Simulation summary

formula & space group & method & wavenumber of the lowest-lying optical phonon at the Brillouin zone centre (negative if imaginary) [1/cm] \\
\hline
BiSbSeTe$_2$ & No. 8 & PET-MAD-S 1.6 (machine-learned potential) & 35.69 \\
WVGe$_2$Si$_2$ & No. 65 & PBE & 127.1 \\
Ga$_5$P$_4$As & No. 8 & MACE-MPA-0+D3(BJ) (machine-learned potential) & 76.56 \\
barium strontium silicide (BaSrSi$_4$) & No. 119 & PET-OMAD-S (machine-learned potential) & 109.5 \\
AlGa$_2$As$_2$Sb & No. 119 & PET-OMAD-S (machine-learned potential) & 60.86 \\
MnSiSb$_2$ & No. 156 & PBEsol & 32.47 \\
indium gallium aluminum phosphide (InGa$_2$Al$_2$P$_5$) & No. 44 & PET-OMAD-S (machine-learned potential) & 59.12 \\
Ni-Ga-Al compound Ni$_2$GaAl$_2$ & No. 156 & PBEsol & 158.9 \\
Ni-Cu-Al compound NiCu$_2$Al & No. 156 & PBE & 92.04 \\
InAu2BiSb2 & R3m & PET-OMat-S (machine-learned potential) & 23.43 \\
zirconium titanium niobium nitride (Zr$_2$Ti$_2$NbN$_5$) & No. 12 & PET-MAD-S 1.6 (machine-learned potential) & 39.50 \\
NiCuAl3 & P3m1 & PET-OMat-S (machine-learned potential) & 159.5 \\